In4SnBi4 in I4/m by r²SCAN+rVV10 -> states at Fermi level with spin-orbit coupling 0.58 per eV per atom
SrSbO2Br in Cmcm by r2SCAN meta-GGA -> field gradient Vzz (Sr) 2.18 ×10²¹ V/m², field gradient's asymmetry (Sr) 0.29, quadrupole coupling size (Sr) 16.1 MHz, highest NQR line (Sr) 2.66 MHz, field gradient Vzz (Sb) -28.4 ×10²¹ V/m², field gradient's asymmetry (Sb) 0.23
MgRh2P2 in I4/mmm by r2SCAN meta-GGA -> mean Bader basin volume (Mg) 6.1 Å³, mean Bader basin volume (Rh) 17.7 Å³, mean Bader basin volume (P) 16.2 Å³
Mn(SO2)2(AsF6)2 in Fdd2 by HSE06 hybrid DFT -> sizes of the largest moments within atomic spheres (Mn) 4.30 μB
Sr2Pd in C2/m by r²SCAN+rVV10 -> nearest neighbours (Pd–Pd) 2.85 Å, nearest neighbours (Sr–Pd) 3.09 Å
Mg3CoPd2Sn3 in P-62m by r2SCAN meta-GGA -> bulk modulus 92 GPa
Pr3Si2O7Cl3 in P2_1 by r2SCAN meta-GGA -> hole mass (along b) 6.6 m_e, hole mass (at 12° from a) 8.8 m_e, hole mass (at 12° from the normal to the ab plane) 9.0 m_e
CaZr(AsO4)2 in C2/m by HSE06 hybrid DFT -> calculated least direct gap 5.01 eV, calculated band gap with spin-orbit coupling 4.95 eV
TiRhGa5 in P4/mmm by r2SCAN meta-GGA -> bulk modulus 119 GPa
Ba3Sr3Sb2As4 in P-62m by r²SCAN+SOC -> valence spin splitting 0.00 meV, conduction spin splitting 0.00 meV
Ag2Cd(CO3)2 in R-3 by HSE06 hybrid DFT -> calculated least direct gap 3.62 eV, calculated band gap with spin-orbit coupling 3.06 eV
C4H14Al2N2O10P2 in P2_1/c by r²SCAN+rVV10 -> elastic constant (C46) -6.6 GPa
Hf2Nb3Ge4 in Pnma by r2SCAN meta-GGA -> electrons per atom (filled shells, Hf 5d) 3.1, band centre from the Fermi level (filled shells, Hf 5d) -2.81 eV, electrons per atom (filled shells, Nb 4d) 4.4, band centre from the Fermi level (filled shells, Nb 4d) -2.69 eV, electrons per atom (filled shells, Ge 4s) 1.2, band centre from the Fermi level (filled shells, Ge 4s) -9.78 eV
Sr3LaPd8 in R3m by r2SCAN meta-GGA -> permittivity at 633 nm (ε1) -3.9, permittivity at 633 nm (ε2) 25
TbCr4Al8 in I4/mmm by r2SCAN meta-GGA -> plasma frequency 2.16 eV, rms Fermi velocity 3.30 ×10⁵ m/s, resistivity times mean free path 36.4 ×10⁻¹⁶ Ω m², lowest plasma frequency 1.61 eV, highest plasma frequency 2.38 eV, resistivity times mean free path along best axis 30.4 ×10⁻¹⁶ Ω m²
C8H8AgF3N4O3S in P-1 by r²SCAN+rVV10 -> electrons per atom (filled shells, N 2p) 3.3, band centre from the valence band top (filled shells, N 2p) -5.25 eV, electrons per atom (filled shells, H 1s) 0.6, band centre from the valence band top (filled shells, H 1s) -5.63 eV, electrons per atom (filled shells, S 3p) 1.4, band centre from the valence band top (filled shells, S 3p) -6.91 eV
YScCu2 in P4/mmm by r2SCAN meta-GGA (remark: metallic, and in good metals electrons carry most of the heat) -> electronic thermal conductivity by Wiedemann Franz at 300 K 31 W/(m K), bulk over shear modulus 2.16, longitudinal sound speed 4.85 km/s, transverse sound speed 2.60 km/s, mean sound speed 2.90 km/s, Debye temperature 325 K, minimum lattice thermal conductivity 0.79 W/(m K)
CaIn2P2 in P6_3/mmc by HSE06 hybrid DFT -> calculated band gap 1.12 eV
Zr2Ta3Fe in P6_3/mmc by r2SCAN meta-GGA -> wavelength (dip in reflectance) 420 nm, reflectance (dip in reflectance) 51 %
Rb3Hg2MnCl9 in P-3m1 by r²SCAN+U+rVV10 shifted to the HSE06 gap -> refractive index at 589 nm (across c) 2.01, refractive index at 589 nm (along c) 1.99
Na3Al2As3 in Cmcm by r2SCAN meta-GGA -> nearest neighbours (Al–As) 2.43 Å, nearest neighbours (Na–As) 2.94 Å
Cs2AgCl5 in I4mm by r²SCAN+rVV10 -> field gradient Vzz (Cs) 6.84 ×10²¹ V/m², field gradient's asymmetry (Cs) 0.12, quadrupole coupling size (Cs) 0.567 MHz, highest NQR line (Cs) 0.121 MHz, field gradient Vzz (Ag) -11.1 ×10²¹ V/m², field gradient's asymmetry (Ag) 0.00
C16H12Cl3NO3 in P-1 by HSE06 hybrid DFT -> calculated band gap 3.79 eV
Ba2Ga3Bi2 in C2/m by r²SCAN+rVV10 -> colour CIELAB (L*) 75, colour CIELAB (a*) 0.00, colour CIELAB (b*) -1, colour CIELAB (C*) 1